PBEsol predicts that purple plague (AuAl₂) has a bulk modulus of 115 GPa.
PBE predicts that NaCl-type hafnium carbide has a bulk modulus of 241 GPa. As measured, it has a bulk modulus of 241 GPa (298 K).